Calculated properties

MACE-MPA-0 (machine-learned potential) gives In₃Al₂GaO₉ [P3̄m1] an enthalpy of formation of -1.79 eV atom⁻¹.
r2SCAN+rVV10 gives Pt₂PdSi [P2₁/m] (remark: doubtful: it includes the strain energy of another functional's geometry) an enthalpy of formation of -0.42 eV atom⁻¹.